When InMgY in P6̄2m is calculated with DFT (r2SCAN), the volume is 25.4 Å³/atom. When CaCdSe₄C₄N₄ in I4̄ is calculated with DFT (r2SCAN), the net moment is 0.00 μB/atom.